Tl13Sb5O2 (P-1, no. 2), wavelength: 633, thickness: 10 | r²SCAN+rVV10, from the optical spectrum | ω_p,intra: 1.44 eV